compound  system  method  remark  reaction threshold energy from thermochemistry at 0 K [eV]
the gas-phase dissociative ionization e⁻ + InF(NH2)2 → InF(NH2) + NH2⁺ + 2 e⁻  -  CCSD(T)//ωB97X-D3(BJ)  not checked against measurements  14.15
the gas-phase dissociative ionization e⁻ + CHF=CH → CHFC⁺ + H + 2 e⁻  parent molecule: 2-fluorovinyl radical  PBE0-D3(BJ)//ωB97X-D3(BJ)  not checked against measurements  15.10
the gas-phase dissociative electron attachment e⁻ + RuOCl2 → RuOCl⁻ + Cl  -  B2GP-PLYP-D3(BJ)//ωB97X-D3(BJ)  not checked against measurements; a ground state's spin is unsure  1.37
H⁺ fragment ion production via e⁻ + SbH₂(SH) → SbH(SH) + H⁺ + 2e⁻ in the gas phase  -  CCSD(T)//ωB97X-D3(BJ)  not checked against measurements  16.26